Computed values

formula & method & remark & log10 of an upper bound on the rate constant in s⁻¹ (300 °C, in 100 Pa of N2) \\
\hline
gas-phase reaction HfF4 → HfF3 + F & a collision-limit estimate on ωB97M(2)//PBE0-D3(BJ) with Lindemann falloff & not checked against measurements & -42.7 \\
gas-phase reaction Al(CH3CH(CH2)CH3)2Cl → Al(CH3CH(CH2)CH3)2 + Cl & a collision-limit estimate on ωB97M(2)//PBE0-D3(BJ) with Lindemann falloff & not checked against measurements & -30.2 \\